Calculated properties

rVV10 gives W3TaSe7Te in P3m1 a softest optical mode frequency at q = 0 (negative if unstable) of 13.57 cm-1. HSEsol+SOC gives Ti3ZrHf2N6 in C2/m a DOS within ~0.4 eV of EF of 0.306 states/eV per atom. PET-OMAD-S (machine-learned potential) predicts that Zn4AgIrSi2 in P-6m2 (remark: without LO-TO splitting) has a highest optical phonon frequency at Γ of 354 cm-1. PBEsol gives CdSrO2 in R-3m a Hill shear modulus of 40.55 GPa, a Young's modulus (Voigt–Reuss–Hill average) of 108.8 GPa, a c11 of 179.6 GPa, a c12 of 96.49 GPa and a c13 of 77.59 GPa. r2SCAN+D3(BJ) predicts that AgNa2RbO2 in Pnnm has an average electronic part of the relative permittivity of 3.435 and a directionally averaged long-wavelength refractive index of 1.853. HSE06 predicts that VCsAs2 in Fd-3m has a DOS within ~0.2 eV of EF of 0.423 states/eV per atom. HSE06 gives AgIrBa2C in P4/mmm (remark: doubtful: it includes the strain energy of another functional's geometry) a ΔHf of -0.19 eV/atom. r2SCAN+SOC predicts that TaZnN2 in I4_1/amd (using the MgTaN2 cell parameters) has a DOS within ~0.2 eV of EF of 0.213 states/eV per atom. r2SCAN gives rutile-type TaO2 (remark: without LO-TO splitting) a highest optical phonon frequency at Γ of 706 cm-1. PBEsol predicts that Fe2CoPt3 in P2/m has an atomic volume of 13.3 Å^3/atom. rMGGAC predicts that Hg2MgSTe2 in P3m1 has a harmonic average of the effective mass of holes over crystal directions of 0.249 m_0. HSE06 predicts that Ge2MnSe4 in R-3m (external pressure of 3 GPa) has a net spin moment of 0.55 μB per atom.